{"compound": "LaCu2O4", "space_group": "C2/c", "method": "HSE06", "remark": "the magnetic order is undecided", "largest atomic moment [μB]": 0.71, "magnetisation [T]": 0.00, "lead of parallel spins over the best other order [meV per magnetic atom]": -1}
{"compound": "L12 TiCo3", "space_group": "Pm-3m", "method": "r2SCAN", "largest atomic moment [μB]": 1.33, "magnetisation [T]": 0.71, "size of the spin polarisation at Fermi level [%]": 93}
{"compound": "As2 Mn1 Ru1", "space_group": "Pmn2_1", "method": "r2SCAN", "largest atomic moment [μB]": 3.39, "magnetisation [T]": 0.59, "size of the spin polarisation at Fermi level [%]": 68, "lead of parallel spins over the best other order [meV per magnetic atom]": 98}
{"compound": "Mg16 N1 O48 Sn15", "space_group": "R3", "method": "r²SCANh", "remark": "the magnetic order is undecided", "largest atomic moment [μB]": 0.33, "magnetisation [T]": 0.01}
{"compound": "Ni2 Rh1 Ti1", "space_group": "P4/mmm", "method": "r2SCAN", "largest atomic moment [μB]": 0.43, "magnetisation [T]": 0.17, "size of the spin polarisation at Fermi level [%]": 60, "lead of parallel spins over the best other order [meV per magnetic atom]": 22}
{"compound": "Ir7 Mo1 N16", "space_group": "P1", "method": "HSEsol", "largest atomic moment [μB]": 0.54, "magnetisation [T]": 0.00, "lead of parallel spins over the best other order [meV per magnetic atom]": -1}
{"compound": "Ir2 La2 O7", "space_group": "Fd-3m", "method": "r2SCAN", "remark": "the magnetic order is undecided", "largest atomic moment [μB]": 0.35, "magnetisation [T]": 0.00, "size of the spin polarisation at Fermi level [%]": 0.00, "lead of parallel spins over the best other order [meV per magnetic atom]": -3}
{"compound": "Ca1 Co3 O12 V4", "space_group": "P1", "method": "r²SCAN+U", "remark": "the magnetic order is undecided", "largest atomic moment [μB]": 2.55, "magnetisation [T]": 0.00, "lead of parallel spins over the best other order [meV per magnetic atom]": -2}